Simulation summary

At the the study of a defect (r²SCAN, against HSE06's band edges) level, Na at the Sr position in Sr8Bi3SbO18 in #2 shows a dopant's formation energy in mid-gap of 1.67 eV.